First-principles data

amorphous Si3N4, surface groups: 4.3 NH2/nm² + 4.3 NH/nm², reaction N-H* + HfCl4 → N-HfCl3* + HCl at a full inhibitor layer of butanal (bound by butanal → C4H8O*; 0.9 per nm²), 1.16 nm² cell | rev-vdW-DF2//r²SCAN+rVV10 (remark: not checked against measurements; its edge-sharing tetrahedra may be unusually reactive; one patch of a glass that a learned potential made; the slab has a lower form) | energy of the adsorbed products relative to the separated reactants -0.99 eV | energy of the separated products relative to the separated reactants -0.59 eV
amorphous InGaZnO4, O atom (bonded to 2 In, 1 Ga and 1 Zn; 3.46 Å from the defect) at an O vacancy (charge 0; the missing O was bonded to 1 Ga and 3 Zn; nearest metals Zn at 1.7 Å, Zn at 1.8 Å, Ga at 1.8 Å, Zn at 2.6 Å and In at 3.4 Å) | LAK on r²SCAN geometries (remark: such values missed their lab check; a learned potential made the glass) | ¹⁷O quadrupolar coupling constant C_Q 2.90 MHz